DFT results

PBEsol+SOC gives Co substituting for Zn (site 2 of 3) in Zn2SiO4-V [Imma] (1 in 8) a net spin moment of the cell of 2.995 μB, a largest spin moment on one atom of 2.569 μB and a largest orbital moment on one atom, in size of 0.249 μB.